{"compound": "rhombohedral La₂Co₃Ge", "space_group": "R3̄m", "system": "constrained to the La₂Rh₃Ge lattice", "method": "hybrid DFT (HSE06)", "lowest zone-center optical phonon frequency (negative if imaginary) [cm-1]": 51.40}
{"compound": "tetragonal Cd₄HgSeTe₄", "space_group": "I4̄", "system": "under uniaxial strain of +2.4% in the [110] direction", "method": "DFT-PBEsol", "lowest zone-center optical phonon frequency (negative if imaginary) [cm-1]": 32.37}